DFT results

FeSeS [P213, #198] by r²SCAN+rVV10 → ρ_calc 6.42 g/cc, E_compound − E_competing phases 36 meV/atom, energy of cohesion 3.99 eV per atom
NaGaGe3 [Pnma, #62] by rev-vdW-DF2 → ρ_calc 4.76 g/cc, E_compound − E_competing phases 26 meV/atom, density of states at the Fermi level 0.04 per eV per atom
GaAl3N4 [P3m1, #156] by r²SCAN+rVV10 → ρ_calc 4.04 g/cc, E_compound − E_competing phases 6 meV/atom, energy of cohesion 5.61 eV per atom
LiSb2Se4 [Fd-3m] by r²SCAN+rVV10 → ρ_calc 5.09 g/cc, E_compound − E_competing phases 57 meV/atom, energy of cohesion 3.03 eV per atom, density of states at the Fermi level 0.75 per eV per atom